Simulation summary

WMo intermetallic (Cmmm, no. 65) by r2SCAN meta-GGA -> average DOS within approximately ±0.2 eV of the Fermi level 0.481 states/eV per atom, average electron speed at the Fermi level 8.142 10⁵ m/s
double perovskite Ba2CoWO6 by DFT (PBEsol) -> average DOS within approximately ±0.2 eV of the Fermi level 0.463 states/eV per atom, spin polarisation near the Fermi level -99.93 %, arithmetic mean of the Voigt and Reuss shear moduli 63.36 GPa, E$_{VRH}$ 166.5 GPa, stiffness matrix element C11 203.0 GPa, stiffness matrix element C12 122.2 GPa
Sn2HfRuO6 (C2/m) by DFT (PBE) -> average DOS within approximately ±0.2 eV of the Fermi level 0.349 states/eV per atom, spin polarisation near the Fermi level -83.88 %, maximum local spin moment 0.987 μ_B
AlMoCo$_2$ intermetallic (Cmmm, no. 65) by SCAN -> average DOS within approximately ±0.2 eV of the Fermi level 0.654 states/eV per atom, average electron speed at the Fermi level 3.117 10⁵ m/s
titanium aluminum silicide Ti$_3$AlSi (Pm$\bar{3}$m, no. 221) by r2SCAN meta-GGA -> average DOS within approximately ±0.2 eV of the Fermi level 0.772 states/eV per atom
TaCu intermetallic (P$\bar{6}$m2, no. 187) by DFT (PBEsol) -> average DOS within approximately ±0.2 eV of the Fermi level 0.635 states/eV per atom, average electron speed at the Fermi level 4.816 10⁵ m/s
copper bismuth telluride CuBiTe$_2$ (R$\bar{3}$m, no. 166) by TPSS -> average DOS within approximately ±0.2 eV of the Fermi level 0.307 states/eV per atom, average electron speed at the Fermi level 5.957 10⁵ m/s
ScMoGa$_2$ intermetallic (Pmm2, no. 25), under biaxial strain of +2% in the (001) plane by DFT (PBEsol) -> average DOS within approximately ±0.2 eV of the Fermi level 0.698 states/eV per atom, average electron speed at the Fermi level 3.144 10⁵ m/s, strain energy E$_s$ 8.798 meV per atom, average of the two in-plane principal stresses (tension taken as positive) 4.217 GPa
TaWMo$_2$ intermetallic (P2/m, no. 10), under biaxial strain of -1% in the (001) plane by r2SCAN meta-GGA -> average DOS within approximately ±0.2 eV of the Fermi level 0.383 states/eV per atom, average electron speed at the Fermi level 7.784 10⁵ m/s, strain energy E$_s$ 4.615 meV per atom, average of the two in-plane principal stresses (tension taken as positive) -4.548 GPa
Ga$_2$AsBi (P$\bar{4}$m2, no. 115) by SCAN -> average DOS within approximately ±0.2 eV of the Fermi level 0.397 states/eV per atom, average electron speed at the Fermi level 10.25 10⁵ m/s
ZnNiPCl (I$\bar{4}$m2, no. 119) by RPBE -> average DOS within approximately ±0.2 eV of the Fermi level 0.574 states/eV per atom
SbNbTe4, sheet, +1% uniaxial strain in its plane, at right angles to a shortest lattice vector by DFT-LDA -> average DOS within approximately ±0.2 eV of the Fermi level 0.623 states/eV per atom
TiTaRu$_2$ intermetallic (Fm$\bar{3}$m, no. 225) by DFT (PBE) (remark: doubtful) -> average DOS within approximately ±0.2 eV of the Fermi level 0.873 states/eV per atom
ScB3P4 (Imm2), at 3 GPa by rVV10 -> average DOS within approximately ±0.2 eV of the Fermi level 0.513 states/eV per atom
NiPtTl4H4 (#123) by DFT (PBEsol) -> average DOS within approximately ±0.2 eV of the Fermi level 0.230 states/eV per atom
rock-salt NbC (Fm-3m), on the lattice of NbN by r2SCAN meta-GGA -> average DOS within approximately ±0.2 eV of the Fermi level 0.338 states/eV per atom